We ran HSE on Si11Ge in C2 and found that its computed band gap is 1.7 eV.

We ran HISS on a (100)-cut slab of Pt3Ni (ca. 8 Å thick, outermost nickel exchanged for cobalt) and found that its computed band gap is 0.0 eV.

When Mg3Ga(111) in Pm-3m (d_slab = 12.5 Å) is calculated with HSE, the computed band gap is 0.0 eV.

When MgCu2SiTe2S2 in Pmn21 is calculated with Hartree-Fock, the computed band gap is 7.4 eV.